CaF2-type CoSi₂ (111), 9.2 Å thick film by GGA-PBEsol -> average nearest-neighbor distance ⟨d_NN⟩ 2.288 angstrom, height difference between the highest and lowest nuclei in the film 7.598 angstrom, shortest interatomic contact 2.273 angstrom
Bi₂SSe₂ in R-3m, 2D sheet, N = 3 layers by PBE+D3(BJ) -> average nearest-neighbor distance ⟨d_NN⟩ 2.875 angstrom, vertical height h between the lowest and highest atoms 25.66 angstrom, average interlayer spacing 9.414 angstrom
PbCdSSe (11-20) in P3m1, 8.1 Å thick film by r2SCAN meta-GGA -> average nearest-neighbor distance ⟨d_NN⟩ 2.631 angstrom, height difference between the highest and lowest nuclei in the film 7.007 angstrom, shortest interatomic contact 2.530 angstrom
Ga₄AlAs₄Sb (100) in Imm2, 8.3 Å thick film by GGA-PBE -> average nearest-neighbor distance ⟨d_NN⟩ 2.493 angstrom, height difference between the highest and lowest nuclei in the film 6.921 angstrom, shortest interatomic contact 2.447 angstrom
Li₂CrO₃ (010) in Cc, 12.7 Å thick film by GGA-PBE -> average nearest-neighbor distance ⟨d_NN⟩ 1.858 angstrom, height difference between the highest and lowest nuclei in the film 13.36 angstrom, shortest interatomic contact 1.609 angstrom
nickeline (NiAs) in P63/mmc, (11-20) surface, 3.6 Å film by GGA-PBE -> average nearest-neighbor distance ⟨d_NN⟩ 2.336 angstrom, height difference between the highest and lowest nuclei in the film 2.328 angstrom, shortest interatomic contact 2.336 angstrom
Pt₄Se₃S₃Te₂, 2D sheet by PBE+D3(BJ) -> average nearest-neighbor distance ⟨d_NN⟩ 2.491 angstrom, vertical height h between the lowest and highest atoms 7.861 angstrom, lattice parameter a 3.743 angstrom, lattice constant b 6.477 angstrom, average bond length from Se to its 3 closest atoms 2.549 angstrom, average bond length from S to its 3 closest atoms 2.441 angstrom
TiNbSi₄ (110) in F222, 8.3 Å thick film by GGA-PBEsol -> average nearest-neighbor distance ⟨d_NN⟩ 2.517 angstrom, height difference between the highest and lowest nuclei in the film 7.215 angstrom, shortest interatomic contact 2.485 angstrom